First-principles data

Crystal	Symmetry	Functional	Result
SnInAg5	C2/c	DFT (r2SCAN)	states at Fermi level with spin-orbit coupling 0.27 per eV per atom
Li2Sr2AsP	P-6m2	r²SCAN+SOC	r2SCAN gap with the coupling 1.62 eV
GaAuCuMg	F-43m	DFT (r2SCAN)	electrons per atom (filled shells, Ga 4p) 3.1; band centre from the Fermi level (filled shells, Ga 4p) -3.81 eV
Ga2Cu2ScCa	P-3m1	DFT (r2SCAN)	plasma frequency 4.48 eV; rms Fermi velocity 6.25 ×10⁵ m/s; resistivity times mean free path 15.9 ×10⁻¹⁶ Ω m²; lowest plasma frequency 3.73 eV; highest plasma frequency 4.81 eV; resistivity times mean free path along best axis 14.3 ×10⁻¹⁶ Ω m²
Ba2CuAs2O8	P-1	DFT (r2SCAN)	elastic constant (C44) 17.2 GPa; elastic constant (C55) 33.5 GPa; elastic constant (C66) 35.0 GPa; elastic constant (C14) 0.3 GPa; elastic constant (C15) -9.8 GPa; elastic constant (C16) -19.6 GPa
CdPbI4	C2/m	r²SCAN+rVV10 shifted to the HSE06 gap	onset of direct absorption at 1 per μm 3.30 eV; theoretical onset above band gap 0.51 eV; onset of direct absorption at 10 per μm 3.60 eV; direct absorption at 589 nm 0.00 per μm; efficiency of an ideal solar cell 0.5 μm thick by direct absorption 1.8 %
Sr2CaAu2	P4/mbm	DFT (r2SCAN)	reflectance (450 nm) 63 %; reflectance (550 nm) 67 %; reflectance (633 nm) 69 %; reflectance (650 nm) 69 %
Al8Ni6Mg	R-3	DFT (r2SCAN)	states at the Fermi level 0.27 per eV per atom
Sn5Mg	C2/m	DFT (r2SCAN)	states at Fermi level with spin-orbit coupling 0.51 per eV per atom
Np2MgBa3O9	P-3m1	DFT (r2SCAN)	net moment 0.00 μB/atom
Re2NaO2Cl6	Immm	r²SCAN+rVV10	colour CIELAB (L*) 67; colour CIELAB (a*) 10; colour CIELAB (b*) 9; colour CIELAB (C*) 14
IrSnSr2O6	P2_1/c	DFT (r2SCAN)	largest spin moment within a sphere 0.44 μB; best other order less best altermagnet -9.0 meV per magnetic atom
FeO(SO4)	C2/c	r²SCAN+U	elastic constant (C44) 22.6 GPa; elastic constant (C55) 65.7 GPa; elastic constant (C66) 39.1 GPa; elastic constant (C15) 6.2 GPa; elastic constant (C25) 17.0 GPa; elastic constant (C35) -15.9 GPa
ZnRhCoTi	F-43m	DFT (r2SCAN)	net moment 0.00 μB/atom
Sr4MgAu	P21/m	DFT (r2SCAN)	magnetisation 0.014 T; spin polarisation at Fermi level 2 %
C14 Fe2Nb	-	DFT (r2SCAN)	states at the Fermi level 0.88 per eV per atom
NaSn(CO3)(PO4)	P21/m	DFT (r2SCAN)	nearest neighbours (C–O) 1.23 Å; nearest neighbours (P–O) 1.52 Å; nearest neighbours (Sn–O) 2.00 Å; nearest neighbours (Na–O) 2.35 Å
Mo4V3Nb4	C2/m	DFT (r2SCAN)	colour CIELAB (L*) 83; colour CIELAB (a*) -1; colour CIELAB (b*) 2; colour CIELAB (C*) 2
Fr2Hg3I8	Cm	r²SCAN+rVV10	electrons per atom (filled shells, Hg 5d) 10; band centre from the valence band top (filled shells, Hg 5d) -6.12 eV; electrons per atom (filled shells, I 5p) 5.5; band centre from the valence band top (filled shells, I 5p) -1.28 eV
C20H18N2O8	P-1	r²SCAN+rVV10	hole mass (at 15° from [11−1]) 8.4 m_e; hole mass (at 34° from a) 19 m_e; hole mass (at 13° from [1−10]) 31 m_e
La3ZnGa2	P-3m1	DFT (r2SCAN)	states at the Fermi level per eV per atom of its element (La 5d) 1.08; states at the Fermi level per eV per atom of its element (La 4f) 0.11; states at the Fermi level per eV per atom of its element (Zn 3d) 0.013; states at the Fermi level per eV per atom of its element (Ga 4s) 0.034; states at the Fermi level per eV per atom of its element (Ga 4p) 0.46
W7Mo5	C2/m	DFT (r2SCAN)	electrons per atom (filled shells, W 5d) 4.9; band centre from the Fermi level (filled shells, W 5d) -3.18 eV; electrons per atom (filled shells, Mo 4d) 5.2; band centre from the Fermi level (filled shells, Mo 4d) -3.08 eV
RuTlH2Cl8	P-1	r²SCAN+rVV10	electron mass (at 21° from [1−10]) 8.3 m_e; electron mass (at 19° from [110]) 14 m_e
V3Cu5TlO13	P-1	DFT (r2SCAN)	energy above hull 12 meV/atom; cohesive energy 4.92 eV/atom; density 5.51 g/cm³; formation energy with spin-orbit coupling -1.614 eV/atom